First-principles data

Pt2CaSrP2 [P-3m1] by r2SCAN+rVV10 -> heat of formation -1.2 eV per atom
MgBr2 [P-3m1] by DFT (r2SCAN) -> hole effective mass in the heaviest direction 4.03 m₀, VB1–VB2 splitting at the VBM 0.19 eV, smallest splitting between the lowest and next conduction bands near the conduction band minimum 1.42 eV, smallest separation ΔE_min to the next band for near-edge hole states 0.09 eV, avg. in-plane m_h* from r2SCAN 4.03 m₀